Calculated properties

* Ag2 Np1 S4 Tl2 (C2/m): r2SCAN shifted to the HSE06 gap calculated onset above band gap 0.38 eV, onset of direct absorption at 10 per μm 2.44 eV, direct absorption at 589 nm 2.2 per μm, efficiency of an ideal solar cell 0.5 μm thick by direct absorption 16.5 %